Calculated properties

Na2CdZn3AlGaS8 (P1), on the lattice of Ag2CdZn3AlGaS8
functional: r2SCAN meta-GGA
static dielectric constant: 7.4